Computed values

- Cu2Be7Te8 (space group Pm, No. 6): HSE06 computed E_gap 1.81 eV
- K2FeF5 (space group C2/m, No. 12): PBE largest site-resolved magnetic moment 3.84 μ_B, magnetisation μ_0M 0.00 T, energy by which FM order is favored over the best competing order -66 meV per magnetic atom [measured: K2FeF5 (Pna21): ordered moment = 3 μB (for Fe, neutron diffraction)]
- TlCdI2Cl (space group Cmcm, No. 63), NSP calculation: r²SCAN computed E_g^dir 3.05 eV
- Cr3O5 (space group P-1, No. 2): r2SCAN+U (remark: the magnetic order is undecided) largest site-resolved magnetic moment 2.27 μ_B, magnetisation μ_0M 0.00 T, absolute spin polarisation at the Fermi level 0.0 %, energy by which FM order is favored over the best competing order -3 meV per magnetic atom
- ScVGe (space group I4/mmm, No. 139): PBEsol formation enthalpy -0.63 eV atom⁻¹
- La3Br7 (space group Im-3m): r2SCAN+U formation enthalpy -2.12 eV atom⁻¹
- PdAuF5 (space group P-1, No. 2): HSE06 largest site-resolved magnetic moment 1.39 μ_B, magnetisation μ_0M 0.00 T, energy by which FM order is favored over the best competing order -98 meV per magnetic atom
- chalcopyrite CdSiAs2 (space group I-42d): r2SCAN+rVV10 theoretical density 5.09 g cm⁻³, ΔE vs. competing phases -48 meV atom⁻¹, energy of cohesion 3.26 eV atom⁻¹ [measured: density = 5.12 g/cm³ (chalcopyrite, 298 K, X-ray)]
- RbKBa2F6 (space group P21/m): r²SCAN V/N 19.4 Å³/atom
- CsVS2 (space group Immm, No. 71), NSP calculation: r2SCAN+rVV10 computed E_g^dir 0.58 eV
- WF3 (space group P63/mcm, No. 193): r2SCAN+rVV10 V/N 14.0 Å³/atom
- ZrFe2SiB (space group Cmcm, No. 63): r²SCAN formation enthalpy -0.41 eV atom⁻¹
- NiOs2Ir2 (space group I4/mmm), compare: elements: RPBE V_0 (RPBE) 13.96 Å³/atom, energy of formation E_f at the RPBE level 0.043 eV atom⁻¹, maximum local magnetic moment (RPBE) 0.27 μ_B
- Co2ReO6 (space group P42/mnm, No. 136): r²SCAN formation enthalpy -1.48 eV atom⁻¹
- Li5Fe3O8 (space group Cmm2): r2SCAN+U formation enthalpy -1.79 eV atom⁻¹
- Cs2NiGeCl6 (space group Fm-3m, No. 225): r2SCAN+rVV10 net spin moment 0.00 μB per atom